Ruddlesden–Popper Ti3Gd2Na2O10 was studied in r²SCAN+U, where its density equals 5.38 g/cm^3 and its energy above the lowest-energy combination of other phases equals 79 meV atom⁻¹.

V13ZnO18 [No. 1] was studied in r²SCAN+U, where its density equals 4.84 g/cm^3 and its energy above the lowest-energy combination of other phases equals 92 meV atom⁻¹.